Crystal  Symmetry  System  Theory  Computed band-gap energy [eV]
Nb₅Al  Cmmm  external pressure of 7.5 GPa  HISS  0.0
SnSrS₂  Cm  -  HSE06  0.9
LaCo2BSi  I4mm  -  rev-vdW-DF2  0.0
BaGe₂O₃  Imma  -  DSH  2.7